Computed values

EAM (force field) gives AuAg4 in Immm (remark: without LO-TO splitting) a top zone-centre optical mode of 166 1/cm.

DFT-HSE06 predicts that tetragonal ZnAu₃ in P4/mmm, tetragonal (remark: without LO-TO splitting) has a top zone-centre optical mode of 166 1/cm.

DFT-PBEsol predicts that L12 PtFe₃ (+2.4% biaxial strain in (110), no Poisson relaxation) (remark: without LO-TO splitting) has a top zone-centre optical mode of 268 1/cm.

DFT-r2SCAN predicts that BaCdSe2 in P63/mmc (remark: without LO-TO splitting) has a top zone-centre optical mode of 181 1/cm.

DFT-PBEsol predicts that rhombohedral BiTi₂NaO₆ in R3, rhombohedral (remark: without LO-TO splitting) has a top zone-centre optical mode of 799 1/cm.

DFT-r2SCAN predicts that Zn4SSeTe2 in R3m (remark: without LO-TO splitting) has a top zone-centre optical mode of 306 1/cm.

PET-OMAD-S (machine-learned potential) gives trigonal In₆NP₂As₃ in P3m1, trigonal (-2% isotropic strain within the (0001) plane) (remark: without LO-TO splitting) a top zone-centre optical mode of 502 1/cm.

DFT-PBEsol predicts that tetragonal calcium selenate in I4₁/amd, tetragonal (remark: without LO-TO splitting) has a top zone-centre optical mode of 868 1/cm.

DFT-r2SCAN predicts that Ga3GeCN3 in Pm (at 1.5 GPa) (remark: without LO-TO splitting) has a top zone-centre optical mode of 760 1/cm.

DFT-r2SCAN gives Lu3ScS3O4 in Amm2 (remark: without LO-TO splitting) a top zone-centre optical mode of 577 1/cm.

DFT-PBEsol gives orthorhombic WVN₂ in Pmm2, orthorhombic (remark: without LO-TO splitting) a top zone-centre optical mode of 653 1/cm.

AM05 predicts that trigonal ordered Sn₀.₅Ge₀.₅ in P3m1, trigonal (remark: without LO-TO splitting) has a top zone-centre optical mode of 248 1/cm.

MACE-MPA-0 (machine-learned potential) gives orthorhombic Sn₂CdPb₃Te₆ in Amm2, orthorhombic (remark: without LO-TO splitting) a top zone-centre optical mode of 105 1/cm.

DFT-r2SCAN gives Ruddlesden-Popper Ba2ZrO4 in I4/mmm (remark: without LO-TO splitting) a top zone-centre optical mode of 533 1/cm.

DFT-HSE06 gives monoclinic Au₅Ta in C2/m, monoclinic (remark: without LO-TO splitting) a top zone-centre optical mode of 158 1/cm.

PET-MAD-S 1.6 (machine-learned potential) gives trigonal V₆N in P3̄1m, trigonal (remark: without LO-TO splitting) a top zone-centre optical mode of 661 1/cm.

DFT-PBEsol predicts that monoclinic TlRbTeSe₄ in Cm, monoclinic (cell parameters taken from KTlTeSe₄) (remark: without LO-TO splitting) has a top zone-centre optical mode of 234 1/cm.

DFT-PBEsol predicts that orthorhombic Zn₂Ca₂Ba in Cmmm, orthorhombic (remark: without LO-TO splitting) has a top zone-centre optical mode of 173 1/cm.

DFT-PBEsol gives trigonal ZnHg₂SSe₂ in P3m1, trigonal (remark: without LO-TO splitting) a top zone-centre optical mode of 312 1/cm.

MEAM (force field) predicts that Cu3Au-type Ni₃Mn (+1% [001] uniaxial strain) (remark: without LO-TO splitting) has a top zone-centre optical mode of 318 1/cm.

DFT-r2SCAN gives Cs2Na2Mg4SbAs3 in I4mm (remark: without LO-TO splitting) a top zone-centre optical mode of 338 1/cm.

DFT-PBEsol predicts that MgCuZn2Se4 in I-42m (remark: without LO-TO splitting) has a top zone-centre optical mode of 278 1/cm.

DFT-r2SCAN predicts that tetragonal AlCu₂AgO₄ in I4̄2m, tetragonal (remark: without LO-TO splitting) has a top zone-centre optical mode of 699 1/cm.

DFT (LDA) predicts that cubic barium aluminum tantalate in Fm3̄m, cubic (remark: without LO-TO splitting) has a top zone-centre optical mode of 799 1/cm.

SevenNet-l3i5 (machine-learned potential) predicts that rhombohedral ordered Ge₀.₁Sn₀.₉ in R3m, rhombohedral (remark: without LO-TO splitting) has a top zone-centre optical mode of 194 1/cm.

PET-OMAD-S (machine-learned potential) predicts that orthorhombic ordered In₀.₂₅Ga₀.₇₅As in Pmm2, orthorhombic (+1% biaxial strain in (010), no Poisson relaxation) (remark: without LO-TO splitting) has a top zone-centre optical mode of 248 1/cm.

MACE-MPA-0 (machine-learned potential) predicts that tetragonal MoSrF₆ in I4/m, tetragonal (+2% [110] uniaxial strain) (remark: without LO-TO splitting) has a top zone-centre optical mode of 579 1/cm.

DFT-PBEsol gives CuInSn in R-3m (remark: without LO-TO splitting) a top zone-centre optical mode of 160 1/cm.

PET-MAD-S 1.6 (machine-learned potential) predicts that cubic InCuAgHf in F4̄3m, cubic (remark: without LO-TO splitting) has a top zone-centre optical mode of 158 1/cm.

DFT-r2SCAN gives Rb2ZnI3Cl in Immm (remark: without LO-TO splitting) a top zone-centre optical mode of 144 1/cm.

DFT-HSE06 gives hexagonal SnPt (+1.6% biaxial strain in (112̄0), no Poisson relaxation) (remark: without LO-TO splitting) a top zone-centre optical mode of 175 1/cm.

DFT-PBEsol gives CsAuS3 in C2/c (remark: without LO-TO splitting) a top zone-centre optical mode of 420 1/cm.